{"formula": "ferroelectric orthorhombic HfO2", "case": "complex of a substitutional carbon impurity at the oxygen site and a substitutional yttrium impurity at the hafnium site, charge 0, spin 1/2, on the O site with 4 Hf at a mean 2.18 Å, about C1 symmetry, nucleus: Hf with 6 O at 2.06 to 2.24 Å and 1 C at 2.38 Å, 2.38 Å from the atom with the most spin", "xc": "DD-PBE0 on HSE06 geometries", "remark": "the electron may be partly the host's own; the isotropic part lacks core polarization", "isotropic component of the ¹⁷⁷Hf hyperfine tensor [MHz]": 71.6, "¹⁷⁷Hf anisotropic hyperfine parameter b (A∥ = a + 2b) [MHz]": 7.08}
{"formula": "HfZrO4", "sg": "Pc", "case": "Sb on Hf's site, polar orthorhombic phase, Hf and Zr in alternate (001) planes, charge 0, spin 1/2, about C1 symmetry, nucleus: Hf with 7 O at 2.06 to 2.26 Å, 3.69 Å from the atom with the most spin", "xc": "DD-PBE0 on HSE06 geometries", "remark": "this charge is never the stable one; the isotropic part lacks core polarization", "isotropic component of the ¹⁷⁷Hf hyperfine tensor [MHz]": 4.41, "¹⁷⁷Hf anisotropic hyperfine parameter b (A∥ = a + 2b) [MHz]": 0.66}
{"formula": "hafnon (HfSiO4)", "case": "complex of a substitutional aluminum impurity at the silicon site and an interstitial hydrogen atom, charge +1, spin 1/2, about C1 symmetry, nucleus: Hf with 8 O at 2.05 to 2.31 Å, 2.2 Å from the atom with the most spin", "xc": "PBEsol on HSE06 geometries", "remark": "the isotropic part lacks core polarization", "isotropic component of the ¹⁷⁷Hf hyperfine tensor [MHz]": -9.29, "¹⁷⁷Hf anisotropic hyperfine parameter b (A∥ = a + 2b) [MHz]": -0.39}